Computed values

| Formula | Symmetry | System | Functional | Result |
|---|---|---|---|---|
| cubic Mn-Fe-Co compound MnFeCo2(110) surface | No. 225 | - | r²SCAN | vacuum work function 4.71 eV |
| cubic Hf-Ni-Ga compound Hf6Ni7Ga16 | No. 225 | - | r²SCAN | B_0 144 GPa |
| BaCaH4 | Pnma | - | HSE06 | calculated lowest direct bandgap 2.99 eV |
| tetragonal BaSc2OsGe (barium scandium osmium germanide) | No. 129 | (001) surface plane | r²SCAN | surface energy 0.26 J m⁻² |